HSE gives an Au interstitial (Auᵢ) in amorphous La₂₀Al₂₀O₆₀ (remark: this method failed its lab check; a learned potential made the glass; the carrier often lies away from the defect) a standard deviation of the (+3/+2) trap level above EV among sites of 0.27 eV and a standard deviation of the (+3/+1) trap level above EV among sites of 0.12 eV. HSE predicts that Zn substituting for Ge (Zn_Ge) in amorphous Ge₃₃.₃₃O₆₆.₆₇ (remark: this method failed its lab check; a learned potential made the glass) has a standard deviation of the (0/-1) trap level above EV among sites of 0.38 eV.